Computed values

Crystal; Space group; System; Functional; Remark; Result
Sc2Ti2BiSb; I4mm; Si substituting for Sb, 1 in 5; DFT (PBEsol); -; N(E) within ~0.4 eV of EF 1.115 states/eV per atom
BiLa6Se5; C2/m; -; r2SCAN meta-GGA; -; N(E) within ~0.4 eV of EF 0.566 states/eV per atom
Mo3Al2C; P4132; -; HISS; -; N(E) within ~0.4 eV of EF 0.468 states/eV per atom
BiLa3O; R-3m; -; DFT-LDA; -; N(E) within ~0.4 eV of EF 0.995 states/eV per atom
AsB2Ta3; P63/mmc; B_As (q = 0) defect, 36-atom cell; r2SCAN meta-GGA; -; N(E) within ~0.4 eV of EF 0.277 states/eV per atom
GaScZn2; P4/mmm; Sn_Ga defect, 1 in 8; DFT (PBEsol); -; N(E) within ~0.4 eV of EF 0.514 states/eV per atom
GeNbSi3W; P4mm; Si_Nb (q = 0) defect, 24-atom cell; DFT (PBEsol); -; N(E) within ~0.4 eV of EF 0.324 states/eV per atom
LaTa4O12; Im-3m; -; DFT (PBEsol); -; N(E) within ~0.4 eV of EF 0.388 states/eV per atom
CHf2N2Nb2; Imm2; -; BEEF-vdW; -; N(E) within ~0.4 eV of EF 0.427 states/eV per atom
Mg3Pd2Pt; P4/mmm; -; DFT (PBEsol); -; N(E) within ~0.4 eV of EF 0.256 states/eV per atom
Ni2Si6Ti; P-3m1; -; optB88-vdW; -; N(E) within ~0.4 eV of EF 0.395 states/eV per atom
A15 GeV3; -; Lu_V defect, 1 in 24; DFT (PBEsol); -; N(E) within ~0.4 eV of EF 1.202 states/eV per atom
Se4SnV; C2/m; -; rVV10; -; "N(E) within ~0.4 eV of EF 0.536 states/eV per atom; electron spin polarization in an energy window around EF 39.00 %; maximum site-projected spin moment 1.171 Bohr magnetons"
Sb3Y5; P63/mcm; Pb_Sb defect, 1 in 12; HSE03; -; N(E) within ~0.4 eV of EF 0.669 states/eV per atom
AgLa2NiZn; P21/m; Li_Ag defect, 25% Li; rVV10; -; N(E) within ~0.4 eV of EF 0.817 states/eV per atom
Al4CuTi; I4/mmm; -; rVV10; -; N(E) within ~0.4 eV of EF 0.804 states/eV per atom
Cu8Sn; I4/mmm; Sn_Cu (q = 0) defect (next to 10 Cu and 2 Sn), 27-atom cell; HSE06 hybrid DFT; -; N(E) within ~0.4 eV of EF 0.241 states/eV per atom
Nb3Ta4; R-3m; V_Ta (q = 0) defect (next to 4 Nb and 4 Ta), 28-atom cell; r²SCAN+SOC; -; N(E) within ~0.4 eV of EF 1.197 states/eV per atom
Al3NiTi12; P4/mmm; V_Ti (q = 0) defect (site 4 of 5), 32-atom cell; BEEF-vdW; -; N(E) within ~0.4 eV of EF 1.329 states/eV per atom
CaTi2IrO8; Cmmm; neutral O interstitial, 24-atom cell; DFT (PBEsol); -; N(E) within ~0.4 eV of EF 0.419 states/eV per atom
Mo5W3; Pmm2; -; vdW-DF; -; N(E) within ~0.4 eV of EF 0.622 states/eV per atom
Ba2CuO3; Immm; Bi_Cu defect, 1 in 5; r²SCAN+D4; doubtful: the average over energy may be far from the value at the Fermi level itself, and can even change the other way; N(E) within ~0.4 eV of EF 0.141 states/eV per atom
AlCr6P; Pm-3; Se_P defect, 1 in 4; MS-PBEl; -; N(E) within ~0.4 eV of EF 0.686 states/eV per atom
Ru; -; vanadium at a substitutional site, 1 in 36; HSE06 hybrid DFT; -; N(E) within ~0.4 eV of EF 0.629 states/eV per atom
Hf3InN2; P63/mmc; Ga_In defect, 1 in 6; r2SCAN meta-GGA; -; N(E) within ~0.4 eV of EF 0.403 states/eV per atom
S8SnVW2; Imm2; Va_S (q = 0) defect (site 4 of 4), 24-atom cell; r²SCAN+rVV10; doubtful: the average over energy may be far from the value at the Fermi level itself, and can even change the other way; "N(E) within ~0.4 eV of EF 0.117 states/eV per atom; electron spin polarization in an energy window around EF 68.72 %"
BiGaIn6; P4/mmm; -; vdW-DF3-opt1; -; N(E) within ~0.4 eV of EF 0.453 states/eV per atom
MgPtZr2; P4mm; Pt_Mg (q = 0) defect, 32-atom cell; r²SCAN+SOC; -; N(E) within ~0.4 eV of EF 0.520 states/eV per atom
Pd; -; Re_Pd defect, 1 in 27; r2SCAN meta-GGA; -; N(E) within ~0.4 eV of EF 1.464 states/eV per atom
Al2Mo5Ti; P-4m2; Zn_Al defect, 25% Zn; r²SCAN+SOC; -; N(E) within ~0.4 eV of EF 0.716 states/eV per atom
HfSi2TaW2; Fmm2; Ti_W defect, 8.33% Ti; r2SCAN meta-GGA; -; N(E) within ~0.4 eV of EF 0.615 states/eV per atom
CaMg5Sc4; P4/mmm; La substituting for Sc (next to 8 Mg and 6 Sc), 1 in 16; OFR2; -; N(E) within ~0.4 eV of EF 1.012 states/eV per atom